First-principles data

Q: What does DFT-r2SCAN give for Cl substituting for Si at the coincidence interface of C54 TiSi2(001) with N-terminated wurtzite AlN(000-1) (one solute atom per 0.79 nm², matched at 4:9 surface cells, rotated by 0.1°, AlN strained by 2.5% and 1.9%, with a the shortest axis and c the longest) (remark: not checked against measurements; an idealized interface, with no sites tried inside the AlN; may depend strongly on the coverage; the conductor would break within itself first; the fracture surfaces are metastable; includes a transfer of charge that parted faces wouldn't have)?
A: The E_seg^surf for solute left on AlN after separation (reference: substitutional site in bulk TiSi₂, negative if bound) is -1.81 eV.